Calculated properties

DFT (PBEsol) predicts that ordered PbS0.8Se0.2 [#87] has an elastic constant C33 of 147.3 GPa, an elastic constant C44 of 18.92 GPa, a Poisson's ratio (Hill average) of 0.269, a longitudinal speed of sound in a polycrystal of 3.594 km/s, a transverse speed of sound in a polycrystal of 2.020 km/s and an elastic Debye temperature of 225.2 K.